r2SCAN gives a Mn$_{\mathrm{Pd}}$ center (site 3 of 4) in keithconnite (Pd$_{20}$Te$_{7}$) (1 in 20) (remark: doubtful: the result may have an error that comes from the set-up or the analysis) a mean distance between the dopant and its 10 nearest neighbours of 2.873 angstrom.
r2SCAN predicts that a Fe atom occupying a Mn lattice site (Fe_{Mn}) in Al8Mn4Y (space group I4/mmm) (25% Fe) (remark: doubtful: the cells may be in different spin or electronic states, so their differences needn't come from the stated change) has a mean distance between the dopant and its 10 nearest neighbours of 2.588 angstrom.
r2SCAN predicts that a Ni$_{\mathrm{Mn}}$ center in CaMn$_{4}$Al$_{8}$ (space group I4/mmm) (25% Ni) (remark: doubtful: the cells may be in different spin or electronic states, so their differences needn't come from the stated change) has a mean distance between the dopant and its 10 nearest neighbours of 2.598 angstrom.